Formula	Symmetry	Case	Functional	Remark	Theoretical strength σ_th under biaxial loading (first maximum of true stress vs. strain) [GPa]	Biaxial engineering strain ε_peak corresponding to the peak stress [%]
cubic NbN	No. 225	in biaxial tension in (111), equal strains in the plane, free along its normal	DFT (PBEsol)	not checked against measurements; in r2SCAN the structure is unstable, or nearly so, even before it's strained; earlier instabilities weren't tested	36.2	13
TiAl	P4/mmm	L10 structure, in biaxial tension in (001), equal strains in the plane, free along its normal	DFT (PBEsol)	not checked against measurements; in r2SCAN an instability sets in before the peak	9.01	9